Relaxed structures from a DFT study of these cases:
- N2H4 adsorbed on a full inhibitor layer of acetic acid (bound by AcOH + OH* → C2H3O2* + H2O; 0.7 per nm²) on methylated amorphous SiO2 (a model of SiOCH), with 2.8 Si-CH3 and 1.4 OH per nm²
- the reaction C2H3O2* + N2H4 → AcOH + NHNH2* at a full inhibitor layer of acetic acid (bound by AcOH + OH* → C2H3O2* + H2O; 0.7 per nm²) on methylated amorphous SiO2 (a model of SiOCH), with 2.8 Si-CH3 and 1.4 OH per nm²

They can include metastable forms and reference structures, such as a clean host or a free molecule. Learned potentials proposed many of the starting structures, and made any amorphous part.

A slab (C6H26N2O57Si29), relaxed in r2SCAN+rVV10 with the first 34 atoms held:
120
Lattice="12.0481 0 0 -0.1842 12.0409 0 0 0 27.5" pbc="T T F"
H 6.495 8.504 6
H 1.397 2.37 6.221
H 5.891 4.253 6.189
H 11.44 11.547 6.235
O 0.269 11.591 6.618
O 0.771 2.226 6.933
O 8.161 3.645 7.092
H 10.633 4.226 7.212
Si 6.606 3.958 7.436
Si 6.571 8.685 7.449
Si 0.771 0.764 7.654
O 7.192 10.182 7.743
H 2.94 4.14 7.884
Si 9.444 3.98 8.027
O 5.941 2.668 8.148
O 7.549 7.546 8.092
O 5.076 8.57 8.086
O 2.237 0.405 8.21
O 6.488 5.182 8.481
O 9.145 0.083 8.704
O 11.695 0.874 8.784
O 9.067 5.368 8.81
O 3.884 10.753 8.875
O 9.703 2.679 8.951
Si 7.654 6.183 8.968
Si 7.948 10.878 9
Si 3.326 0.06 9.347
Si 10.2 1.178 9.301
Si 4.285 9.267 9.312
O 8.806 9.659 9.647
O 2.968 8.441 9.835
O 6.863 11.426 10.101
O 5.329 9.28 10.562
O 2.308 11.819 10.685
Si 2.999 4.291 9.339
O 3.009 5.887 9.48
O 4.478 1.158 9.661
Si 5.367 2.513 9.673
O 4.368 3.732 9.993
O 1.776 3.612 10.169
O 7.305 6.468 10.515
Si 2.85 7.025 10.584
O 6.531 2.627 10.822
O 10.296 1.05 10.894
Si 9.208 9.488 11.211
O 1.413 6.799 11.305
O 10.69 10.023 11.47
O 11.72 3.18 11.611
O 4.133 7.041 11.591
Si 1.284 3.302 11.687
O 9.019 7.976 11.725
Si 7.094 11.473 11.712
O 9.047 3.137 11.87
Si 7.677 7.094 11.948
Si 4.971 8.407 11.921
Si 10.442 2.25 11.973
Si 2.011 0.307 12.129
O 7.908 0.85 12.105
Si 7.58 2.422 12.052
O 8.186 10.365 12.096
O 2.009 1.939 12.225
O 0.313 11.864 12.297
O 6.412 7.967 12.517
O 1.656 4.572 12.664
O 5.856 11.257 12.732
Si 1.149 6.125 12.761
Si 11.469 10.615 12.754
O 3.992 9.252 12.89
O 8.004 5.964 13.029
O 0.368 9.378 13.206
O 2.729 11.621 13.263
O 10.646 1.661 13.421
O 11.683 6.164 13.351
O 7.088 2.789 13.556
H 9.251 3.889 13.809
O 1.929 7.158 13.768
O 10.472 11.174 13.912
Si 3.363 10.298 13.961
Si 1.157 8.502 14.315
Si 5.976 11.254 14.39
Si 8.493 5.8 14.574
H 6.999 9.077 14.597
H 8.255 10.288 14.634
Si 10.388 0.597 14.679
O 9.176 4.318 14.672
O 6.337 0.712 14.929
Si 7.421 1.925 14.942
Si 11.28 6.546 14.919
O 9.688 6.864 14.941
O 2.281 9.509 14.894
O 8.875 1.191 15.007
C 7.25 10.064 14.986
O 4.533 10.767 14.951
O 0.022 7.946 15.333
O 11.873 1.079 15.395
H 6.221 5.497 15.425
C 7.085 6.097 15.713
H 6.796 7.148 15.659
H 1.836 2.619 15.822
H 11.443 4.257 15.77
H 10.705 9.835 15.968
H 0.878 5.189 16.088
C 11.834 5.227 16.073
H 7.224 10.004 16.079
H 8.926 11.266 16.376
N 9.884 11.604 16.357
C 7.114 2.844 16.5
H 6.175 3.397 16.469
H 2.169 1.104 16.633
C 0.109 1.626 16.572
C 1.555 2.006 16.679
H 7.925 3.523 16.751
H 7.334 5.875 16.751
N 10.718 10.483 16.753
H 11.67 10.842 16.774
H 10.144 0.264 17.103
H 11.497 5.427 17.092
H 7.029 2.101 17.297
O 11.338 1.782 17.459
H 1.74 2.533 17.61

A slab (C6H26N2O57Si29), relaxed in r2SCAN+rVV10 with the first 34 atoms held:
120
Lattice="12.0481 0 0 -0.1842 12.0409 0 0 0 27.5" pbc="T T F"
H 6.495 8.504 6
H 1.397 2.37 6.221
H 5.891 4.253 6.189
H 11.44 11.547 6.235
O 0.269 11.591 6.618
O 0.771 2.226 6.933
O 8.161 3.645 7.092
H 10.633 4.226 7.212
Si 6.606 3.958 7.436
Si 6.571 8.685 7.449
Si 0.771 0.764 7.654
O 7.192 10.182 7.743
H 2.94 4.14 7.884
Si 9.444 3.98 8.027
O 5.941 2.668 8.148
O 7.549 7.546 8.092
O 5.076 8.57 8.086
O 2.237 0.405 8.21
O 6.488 5.182 8.481
O 9.145 0.083 8.704
O 11.695 0.874 8.784
O 9.067 5.368 8.81
O 3.884 10.753 8.875
O 9.703 2.679 8.951
Si 7.654 6.183 8.968
Si 7.948 10.878 9
Si 3.326 0.06 9.347
Si 10.2 1.178 9.301
Si 4.285 9.267 9.312
O 8.806 9.659 9.647
O 2.968 8.441 9.835
O 6.863 11.426 10.101
O 5.329 9.28 10.562
O 2.308 11.819 10.685
Si 2.992 4.293 9.338
O 3.002 5.888 9.483
O 4.475 1.159 9.66
Si 5.36 2.515 9.669
O 4.362 3.734 9.99
O 1.773 3.606 10.167
O 7.311 6.467 10.517
Si 2.845 7.027 10.587
O 6.517 2.63 10.821
O 10.296 1.051 10.894
Si 9.209 9.497 11.215
O 1.403 6.8 11.298
O 10.685 10.04 11.495
O 11.72 3.173 11.615
O 4.129 7.042 11.593
Si 1.283 3.301 11.688
O 9.02 7.984 11.727
Si 7.091 11.484 11.71
O 9.033 3.16 11.813
Si 7.683 7.095 11.95
Si 4.973 8.406 11.923
Si 10.419 2.269 11.954
Si 7.58 2.435 12.037
Si 2.015 0.305 12.131
O 7.905 0.861 12.104
O 8.179 10.371 12.096
O 2.016 1.94 12.233
O 0.311 11.886 12.314
O 6.414 7.962 12.519
O 1.649 4.575 12.659
O 5.847 11.275 12.722
Si 1.134 6.128 12.756
Si 11.461 10.641 12.781
O 4.005 9.261 12.889
O 8.018 5.96 13.028
O 11.665 6.156 13.343
O 0.349 9.405 13.251
O 2.723 11.61 13.267
O 10.546 1.711 13.422
O 7.105 2.808 13.547
O 1.906 7.16 13.76
H 9.304 3.866 13.883
O 10.46 11.243 13.911
Si 3.358 10.287 13.972
Si 1.145 8.504 14.339
Si 5.955 11.285 14.379
Si 8.484 5.796 14.579
H 8.233 10.344 14.554
Si 10.35 0.654 14.693
O 9.137 4.304 14.726
H 6.99 9.122 14.693
O 6.288 0.754 14.903
Si 7.391 1.946 14.937
Si 11.281 6.531 14.919
O 2.312 9.462 14.897
O 9.686 6.846 14.955
C 7.258 10.137 14.989
O 4.529 10.775 14.953
O 8.83 1.181 15.072
H 2.067 2.337 15.264
H 6.19 5.538 15.393
O 0.02 7.921 15.35
O 11.665 1.391 15.502
H 6.793 7.173 15.642
H 11.493 4.214 15.735
C 7.062 6.117 15.698
C 0.741 0.826 15.932
H 0.891 5.187 16.079
C 11.846 5.195 16.053
H 7.295 10.176 16.082
H 9.411 10.703 16.055
O 0.701 11.664 16.07
C 1.823 1.825 16.198
N 10.014 11.488 16.297
H 6.136 3.456 16.422
H 10.977 11.146 16.4
C 7.05 2.867 16.493
H 2.706 1.329 16.59
H 7.287 5.887 16.74
H 7.87 3.517 16.787
H 1.46 2.584 16.893
H 11.495 5.375 17.072
H 8.999 0.659 17.289
H 6.889 2.125 17.28
N 9.812 0.095 17.517
H 9.344 11.433 18.191

A slab (C6H22O57Si29), relaxed in r2SCAN+rVV10 with the first 34 atoms held:
114
Lattice="12.0481 0 0 -0.1842 12.0409 0 0 0 27.5" pbc="T T F"
H 6.495 8.504 6
H 1.397 2.37 6.221
H 5.891 4.253 6.189
H 11.44 11.547 6.235
O 0.269 11.591 6.618
O 0.771 2.226 6.933
O 8.161 3.645 7.092
H 10.633 4.226 7.212
Si 6.606 3.958 7.436
Si 6.571 8.685 7.449
Si 0.771 0.764 7.654
O 7.192 10.182 7.743
H 2.94 4.14 7.884
Si 9.444 3.98 8.027
O 5.941 2.668 8.148
O 7.549 7.546 8.092
O 5.076 8.57 8.086
O 2.237 0.405 8.21
O 6.488 5.182 8.481
O 9.145 0.083 8.704
O 11.695 0.874 8.784
O 9.067 5.368 8.81
O 3.884 10.753 8.875
O 9.703 2.679 8.951
Si 7.654 6.183 8.968
Si 7.948 10.878 9
Si 3.326 0.06 9.347
Si 10.2 1.178 9.301
Si 4.285 9.267 9.312
O 8.806 9.659 9.647
O 2.968 8.441 9.835
O 6.863 11.426 10.101
O 5.329 9.28 10.562
O 2.308 11.819 10.685
Si 3.013 4.296 9.332
O 3.006 5.891 9.467
O 4.475 1.163 9.66
Si 5.365 2.515 9.667
O 4.384 3.746 9.99
O 1.803 3.593 10.154
O 7.305 6.459 10.517
Si 2.85 7.023 10.579
O 6.541 2.631 10.802
O 10.323 1.09 10.905
Si 9.201 9.479 11.214
O 1.409 6.792 11.292
O 10.677 10.018 11.493
O 11.732 3.259 11.552
O 4.139 7.028 11.576
Si 1.306 3.307 11.672
O 9.017 7.965 11.717
Si 7.089 11.465 11.714
Si 10.472 2.333 11.929
O 9.043 3.153 11.883
Si 4.969 8.398 11.919
Si 7.576 2.412 12.031
Si 7.674 7.088 11.95
Si 2.003 0.284 12.138
O 7.931 0.847 12.059
O 8.175 10.352 12.097
O 1.968 1.921 12.219
O 0.308 11.82 12.292
O 6.411 7.961 12.516
O 1.69 4.57 12.646
O 5.861 11.269 12.745
Si 1.159 6.116 12.752
Si 11.447 10.601 12.787
O 3.987 9.23 12.886
O 8.005 5.96 13.034
O 2.756 11.586 13.225
O 0.276 9.35 13.301
O 10.767 1.813 13.425
O 11.696 6.119 13.353
O 7.057 2.762 13.529
H 9.201 3.887 13.726
O 1.928 7.16 13.747
O 10.404 11.232 13.889
Si 3.349 10.271 13.963
Si 1.138 8.47 14.356
Si 5.948 11.251 14.41
Si 10.277 0.683 14.463
O 9.165 4.267 14.615
Si 8.501 5.763 14.573
H 7.03 9.121 14.731
H 8.262 10.372 14.708
O 8.742 0.996 14.802
O 6.197 0.736 14.928
Si 7.352 1.866 14.895
Si 11.304 6.469 14.933
O 2.272 9.479 14.892
O 9.713 6.791 14.966
O 4.523 10.712 14.957
C 7.26 10.137 15.054
O 1.033 0.345 15.203
H 6.227 5.461 15.425
O 0.062 7.839 15.389
H 11.41 4.153 15.741
C 7.099 6.044 15.724
H 6.821 7.099 15.698
O 11.03 0.886 15.928
H 0.884 5.024 16.027
C 11.842 5.105 16.047
C 0.306 0.672 16.107
H 7.245 10.162 16.146
C 7.248 2.766 16.49
H 6.347 3.376 16.548
H 8.117 3.389 16.681
H 7.351 5.794 16.755
H 11.545 5.309 17.079
H 7.18 2.005 17.271
C 0.726 0.893 17.523
H 1.784 0.675 17.632
H 0.52 1.927 17.804
H 0.133 0.258 18.183

A slab (C4H22N2O55Si29), relaxed in r2SCAN+rVV10 with the first 34 atoms held:
112
Lattice="12.0481 0 0 -0.1842 12.0409 0 0 0 27.5" pbc="T T F"
H 6.495 8.504 6
H 1.397 2.37 6.221
H 5.891 4.253 6.189
H 11.44 11.547 6.235
O 0.269 11.591 6.618
O 0.771 2.226 6.933
O 8.161 3.645 7.092
H 10.633 4.226 7.212
Si 6.606 3.958 7.436
Si 6.571 8.685 7.449
Si 0.771 0.764 7.654
O 7.192 10.182 7.743
H 2.94 4.14 7.884
Si 9.444 3.98 8.027
O 5.941 2.668 8.148
O 7.549 7.546 8.092
O 5.076 8.57 8.086
O 2.237 0.405 8.21
O 6.488 5.182 8.481
O 9.145 0.083 8.704
O 11.695 0.874 8.784
O 9.067 5.368 8.81
O 3.884 10.753 8.875
O 9.703 2.679 8.951
Si 7.654 6.183 8.968
Si 7.948 10.878 9
Si 3.326 0.06 9.347
Si 10.2 1.178 9.301
Si 4.285 9.267 9.312
O 8.806 9.659 9.647
O 2.968 8.441 9.835
O 6.863 11.426 10.101
O 5.329 9.28 10.562
O 2.308 11.819 10.685
Si 3.01 4.296 9.332
O 3.015 5.892 9.465
O 4.475 1.162 9.662
Si 5.365 2.514 9.668
O 4.377 3.74 9.991
O 1.793 3.605 10.156
O 7.305 6.466 10.515
Si 2.855 7.022 10.577
O 6.538 2.632 10.803
O 10.315 1.079 10.905
Si 9.206 9.482 11.211
O 1.413 6.794 11.284
O 10.689 10.02 11.465
O 11.724 3.238 11.563
O 4.14 7.03 11.58
Si 1.295 3.312 11.673
O 9.016 7.97 11.723
Si 7.092 11.465 11.714
Si 10.461 2.311 11.946
O 9.041 3.148 11.88
Si 4.968 8.402 11.918
Si 7.573 2.418 12.036
Si 7.672 7.093 11.952
Si 2.008 0.296 12.133
O 7.915 0.85 12.075
O 8.189 10.362 12.095
O 1.977 1.93 12.215
O 0.315 11.838 12.324
O 6.408 7.968 12.519
O 1.671 4.576 12.649
Si 1.153 6.126 12.744
O 5.862 11.246 12.739
Si 11.444 10.6 12.767
O 3.967 9.243 12.866
O 7.998 5.958 13.03
O 11.684 6.157 13.325
O 0.296 9.355 13.265
O 2.734 11.614 13.263
O 10.739 1.789 13.436
O 7.056 2.779 13.532
O 1.928 7.164 13.744
H 9.211 3.877 13.772
O 10.415 11.215 13.876
Si 3.352 10.277 13.957
Si 1.136 8.478 14.34
Si 5.96 11.245 14.404
Si 10.298 0.656 14.522
O 9.165 4.285 14.647
Si 8.491 5.776 14.573
H 7.067 9.125 14.72
H 8.28 10.395 14.727
O 8.757 1.043 14.844
O 6.205 0.734 14.904
Si 7.35 1.877 14.897
Si 11.289 6.498 14.906
O 9.699 6.817 14.945
O 2.261 9.498 14.885
O 4.531 10.704 14.947
C 7.275 10.142 15.055
H 6.22 5.472 15.43
O 0.047 7.865 15.368
H 11.643 4.16 15.472
C 7.088 6.065 15.721
H 6.803 7.118 15.679
N 11.161 0.713 15.967
C 11.836 5.104 15.981
H 7.245 10.157 16.147
H 11.853 0.031 16.23
H 0.859 5.181 16.183
C 7.178 2.783 16.484
H 6.25 3.354 16.515
H 11.077 2.58 16.691
H 8.011 3.449 16.692
H 7.341 5.832 16.756
H 11.313 5.101 16.94
N 10.905 1.637 17.02
H 9.925 1.578 17.275
H 7.119 2.031 17.275

A slab (C4H22N2O55Si29), relaxed in r2SCAN+rVV10 with the first 34 atoms held:
112
Lattice="12.0481 0 0 -0.1842 12.0409 0 0 0 27.5" pbc="T T F"
H 6.495 8.504 6
H 1.397 2.37 6.221
H 5.891 4.253 6.189
H 11.44 11.547 6.236
O 0.269 11.59 6.618
O 0.771 2.226 6.933
O 8.161 3.645 7.092
H 10.634 4.226 7.212
Si 6.606 3.958 7.436
Si 6.571 8.685 7.449
Si 0.771 0.764 7.654
O 7.192 10.182 7.744
H 2.94 4.14 7.884
Si 9.444 3.98 8.027
O 5.941 2.668 8.148
O 7.549 7.546 8.092
O 5.076 8.57 8.086
O 2.237 0.405 8.21
O 6.488 5.182 8.481
O 9.145 0.083 8.704
O 11.695 0.874 8.784
O 9.067 5.368 8.81
O 3.884 10.753 8.875
O 9.703 2.679 8.951
Si 7.654 6.183 8.968
Si 7.948 10.878 9.001
Si 3.326 0.06 9.347
Si 10.2 1.178 9.301
Si 4.285 9.267 9.312
O 8.806 9.659 9.647
O 2.968 8.441 9.835
O 6.863 11.426 10.101
O 5.329 9.28 10.562
O 2.308 11.819 10.685
Si 3.011 4.297 9.333
O 3.008 5.891 9.474
O 4.475 1.163 9.664
Si 5.368 2.515 9.671
O 4.38 3.743 9.991
O 1.796 3.6 10.156
O 7.303 6.468 10.515
Si 2.85 7.025 10.584
O 6.538 2.633 10.812
O 10.323 1.081 10.903
Si 9.208 9.479 11.208
O 1.412 6.795 11.302
O 10.696 10.009 11.452
O 11.728 3.245 11.565
O 4.137 7.035 11.585
Si 1.298 3.313 11.674
O 9.018 7.968 11.721
Si 7.098 11.466 11.714
Si 10.468 2.312 11.946
O 9.048 3.148 11.881
Si 4.968 8.405 11.919
Si 7.58 2.415 12.04
Si 7.671 7.096 11.95
Si 2.008 0.296 12.131
O 7.929 0.848 12.061
O 8.194 10.36 12.094
O 1.976 1.929 12.218
O 0.317 11.833 12.319
O 6.409 7.974 12.518
O 1.685 4.572 12.651
O 5.872 11.258 12.747
Si 1.162 6.12 12.762
Si 11.455 10.586 12.753
O 3.973 9.252 12.869
O 7.99 5.965 13.032
O 0.32 9.345 13.237
O 2.736 11.622 13.264
O 10.757 1.777 13.429
O 11.7 6.133 13.363
O 7.078 2.759 13.544
H 9.218 3.897 13.738
O 1.94 7.159 13.76
O 10.421 11.185 13.864
Si 3.357 10.286 13.958
Si 1.147 8.482 14.334
Si 5.97 11.247 14.413
Si 10.324 0.635 14.504
O 9.179 4.295 14.618
Si 8.499 5.779 14.569
H 7.038 9.106 14.731
H 8.275 10.355 14.713
O 8.781 0.99 14.824
O 6.23 0.729 14.931
Si 7.395 1.857 14.907
Si 11.29 6.511 14.933
O 9.699 6.831 14.943
O 2.264 9.508 14.884
O 4.533 10.719 14.95
C 7.271 10.122 15.056
H 6.228 5.478 15.433
O 0.048 7.891 15.364
C 7.106 6.052 15.733
H 6.835 7.11 15.729
N 11.253 0.641 15.912
H 11.327 4.238 15.86
H 0.852 5.057 16.038
C 11.816 5.184 16.091
H 7.254 10.145 16.149
H 11.728 11.953 16.143
C 7.285 2.763 16.496
H 6.406 3.406 16.539
H 8.177 3.352 16.694
N 11.156 1.739 16.8
H 7.368 5.782 16.757
H 0.005 2.202 16.884
H 11.567 5.462 17.119
H 7.181 2.009 17.28
H 10.877 1.414 17.719
